DFT results

When SiH3SiH2 on iridium(111) with a Me-amd precoverage of 2.5 per nm² (1.61 nm² cell, Me-amd: N,N'-dimethylacetamidinate) is calculated with RPBE//rev-vdW-DF2 (remark: the same calculation in rev-vdW-DF2 missed its lab check on clean surfaces; a bond is so stretched that an adsorbate may be little more than its pieces), the ΔE_f [SiH4(g)/H2(g) reference] is -0.77 eV. We ran optB88-vdW//rev-vdW-DF2 on CH3CHI on the hfac-covered Rh(111) surface (1.3 hfac nm⁻²) (1.57 nm² cell, hfac: hexafluoroacetylacetonate) (remark: the same calculation in rev-vdW-DF2 missed its lab check on clean surfaces) and found that its reaction energy to form it from the gases CH4, HI and H2 is 0.02 eV. When H_i in a-Ga-Sn-O (Ga:Sn = 1:1) (average over sites, Fermi energy at the conduction band bottom, with respect to ½H2) is calculated with hybrid DFT (HSE06) (remark: a learned potential made the glass; not checked against measurements), the charged-state formation energy (q = +1) is -0.88 eV and the formation energy E_form at net charge -1, using only hydride-type structures at net charge -1 is 1.21 eV. When CHNH on the Al/Ru-terminated (110) surface of RuAl is calculated with RPBE//rev-vdW-DF2 (remark: the same calculation in rev-vdW-DF2 missed its lab check), the reaction energy to form it from the gases CH4, NH3 and H2 is 1.44 eV.